Simulation summary

La2RuAg in P4/mmm was studied in r²SCAN, where its average volume of lanthanum atoms by Bader partitioning equals 22.7 Å^3, its average volume of ruthenium atoms by Bader partitioning equals 25.8 Å^3 and its average volume of silver atoms by Bader partitioning equals 28.6 Å^3. Within r²SCAN, CaAgZn5 in Pnma is found to have an average volume of calcium atoms by Bader partitioning of 13.6 Å^3, an average volume of silver atoms by Bader partitioning of 21.7 Å^3 and an average volume of zinc atoms by Bader partitioning of 16.3 Å^3. Within r²SCAN, HoPdGe in Imm2 is found to have an average volume of holmium atoms by Bader partitioning of 15.9 Å^3, an average volume of palladium atoms by Bader partitioning of 21.4 Å^3 and an average volume of germanium atoms by Bader partitioning of 20.0 Å^3. NiPd5Au6 in Immm was studied in r²SCAN, where its average volume of nickel atoms by Bader partitioning equals 11.4 Å^3, its average volume of palladium atoms by Bader partitioning equals 15.2 Å^3 and its average volume of gold atoms by Bader partitioning equals 17.3 Å^3.